{"formula": "rhombohedral CdTiBr6", "sg": "No. 148", "xc": "DFT-PBEsol", "V/N [Å3/atom]": 27.0}
{"formula": "ilmenite-type zinc metastannate", "sg": "No. 148", "case": "[0001] axis strained uniaxially by -3%", "xc": "DFT-PBEsol", "V/N [Å3/atom]": 11.2}
{"formula": "GeSeTe", "case": "sheet, +0.5% biaxial strain in its plane", "xc": "SevenNet-0 (machine-learned potential)", "remark": "without LO-TO splitting", "ω_max(Γ) [1/cm]": 214}
{"formula": "rock-salt HgSe", "sg": "Fm-3m", "case": "at 6 GPa", "xc": "mBEEF", "density of states N(E) averaged over approximately EF ± 0.2 eV [states/eV per atom]": 0.471, "average Fermi velocity [10⁵ m/s]": 7.124}